Calculated properties

- BiUVO6 (space group P-31c): r2SCAN+U magnitude of ms(V) with SOC 1.45 μ_B